DFT results

When interstitial O in a heterostructure of monoclinic HfO$_{2}$(010) between TiN(001) electrodes (in monoclinic HfO$_{2}$, 4.1 Å from the outermost electrode plane at interface 1, 9.4×10¹³ cm⁻²) is calculated with LAK (remark: one site in one model; includes another atom's leaving its site), the Bader electron transfer from the defect to the electrode is -0.89 and the oxygen Bader charge is -1.26 e.

When N on O's site in a stack of orthorhombic Hf0.5Zr0.5O2 between TiN(111) electrodes with 5.6 more O per nm² (6.3 Å from the electrode's outer plane at interface 1, in the orthorhombic Hf0.5Zr0.5O2, at a site bonded to 2 Hf + 1 Zr, 6.3×10¹³ per cm²) is calculated with LAK (remark: one site in one model; the defect moves or rebonds away from this site), the Bader electron transfer from the defect to the electrode is -0.38 and the nitrogen Bader charge is -1.75 e.